Crystal  Space group  Theory  Remark  Result
Na₂Th(PO₄)₂  #15  r²SCAN  elastically unstable  elastic constant (C46) 25.6 GPa
chromium molybdenum fluoride (Cr₂MoF₈)  #12  r2SCAN+U  -  elastic constant (C11) 138 GPa; elastic constant (C12) 42.2 GPa; elastic constant (C13) 45.5 GPa; elastic constant (C22) 186 GPa; elastic constant (C23) 45.3 GPa; elastic constant (C33) 128 GPa